First-principles data

[r2SCAN] trigonal NaRhSe₂ (No. 164): shear elastic modulus = 33.9 GPa, E = 86.0 GPa, Poisson's ratio ν = 0.27, ρ_calc = 5.77 g/cm³, B = 59.5 GPa, universal anisotropy index A^U = 0.36
[r2SCAN] tetragonal SrRhGa₄Ge₂ (No. 123): 400–700 nm absorption cross section per volume of a sphere in water in the small-particle limit = 14 μm²/μm³, 700–1350 nm absorption cross section per volume of a sphere in water in the small-particle limit = 4.9 μm²/μm³
[r2SCAN] Y2Sc (P-62m): theoretical energy gap = 0.00 eV
[r2SCAN+rVV10] tetragonal C₂₀H₃₆BrCuN₄ (No. 119): carbon 2p occupation number per atom = 2.9, normalized first moment of the occupied C 2p projected density of states about the VBM = -5.09 eV, bromine 4p occupation number per atom = 5.8, normalized first moment of the occupied Br 4p projected density of states about the VBM = -0.09 eV
[r2SCAN+rVV10] tetragonal YAgPo₂ (No. 113): E_form = -0.81 eV per atom
[r2SCAN+rVV10 shifted to the HSE06 gap] monoclinic CsPdI₂Br₆ (No. 5): long-wavelength index of refraction = 2.32, electronic dielectric constant = 5.37, index of refraction at 589 nm = 2.53, static electronic birefringence = 0.506, optical birefringence at 589 nm = 0.732, direct absorption edge (α = 1 μm⁻¹) = 1.34 eV
[HSE06] CdPo (F-43m): theoretical minimum direct band gap = 0.18 eV, theoretical SOC-corrected band gap = 0.00 eV
[r2SCAN+rVV10] tetragonal La₅BiS₄ (No. 139): resistivity × MFP, worst axis = 23.7 ×10⁻¹⁶ Ω m²
[r2SCAN] rhombohedral Mo₃N₂ (No. 166): 400–700 nm absorption cross section per volume of a sphere in water in the small-particle limit = 11 μm²/μm³, 700–1350 nm absorption cross section per volume of a sphere in water in the small-particle limit = 5.4 μm²/μm³
[r2SCAN+rVV10] tetragonal RbLiU₂Se₅ (No. 140): VBM offset between the two spin channels = 0.24 eV, opposite-spin conduction band edge above the CBM = 0.76 eV
[r2SCAN+rVV10] tetragonal Fr₂TaOCl₅ (No. 107): O-site Vzz = -5.73 ×10²¹ V/m², EFG asymmetry parameter η at the O site = 0.00, unsigned quadrupole coupling constant (QCC) of O = 3.55 MHz, O NQR frequency ν_NQR (highest line) = 1.06 MHz
[r2SCAN] tetragonal LaSc₅Ag₄ (No. 123): bandwidth of hyperbolic dispersion = 0.00 eV, absorptive part ε2 of the interband dielectric function averaged from 800 to 2500 nm = 28
[r2SCAN] monoclinic Co₃ZnB₂ (No. 12): resistivity × MFP, worst axis = 86.8 ×10⁻¹⁶ Ω m²
[r2SCAN+U+rVV10] rhombohedral Cs₃K₃MnCl₈ (No. 166): cesium 5p occupation number per atom = 6.0, normalized first moment of the occupied Cs 5p projected density of states about the VBM = -6.95 eV, potassium 3p occupation number per atom = 6.0, normalized first moment of the occupied K 3p projected density of states about the VBM = -11.85 eV, manganese 3d occupation number per atom = 5.2, normalized first moment of the occupied Mn 3d projected density of states about the VBM = -2.44 eV
[r2SCAN+rVV10] Rb2CaCdBr6 (P21/c): energy above hull (E_hull) = 20 meV atom⁻¹, cohesive energy per atom = 3.23 eV per atom, ρ_calc = 4.06 g/cm³
[r2SCAN+U] CoThF6 (R-3): density of states effective mass for electrons = 41 m₀, conduction-band effective DOS at 300 K = 6.7e+21 cm^-3, spacing of the two lowest conduction bands in the spin channel of the CBM = 0.94 eV, spin splitting between the conduction band edges = 0.96 eV, effective hole mass = 34 m₀, mdh* = 22 m₀